{"formula": "FrBa2F5", "sg": "I4/mmm", "case": "on the lattice of FrPb2F5", "xc": "HSE06", "computed direct band gap [eV]": 7.705}
{"formula": "Be2ZnCdS4", "sg": "#6", "xc": "HSE06", "computed electronic band gap [eV]": 3.52}
{"formula": "RuIn3", "sg": "#136", "case": "(110) plane strained biaxially by +2.4%", "xc": "r2SCAN", "perpendicular strain ε⊥ along the (110) normal [%]": -1.510}
{"formula": "GaSbO4", "sg": "P21/c", "xc": "PBEsol", "remark": "doubtful", "relative permittivity εr (electronic contribution, averaged over directions)": 4.632, "orientationally averaged refractive index in the long-wavelength limit": 2.152}
{"formula": "BeHgS2", "sg": "#122", "xc": "HSE06", "me* [m0]": 0.25}
{"formula": "YAlO3", "sg": "#11", "xc": "PBEsol", "me* [m0]": 0.46}
{"formula": "kesterite Ag2ZnSiSe4", "xc": "PET-OMAD-S (machine-learned potential)", "ΔEf [eV/atom]": -0.35}
{"formula": "half-Heusler TiCoSb", "case": "(001) plane strained biaxially by +2.4%", "xc": "PET-OMAD-S (machine-learned potential)", "strain energy [meV atom⁻¹]": 16.45, "mean in-plane stress σ∥ (positive = tensile) [GPa]": 6.452}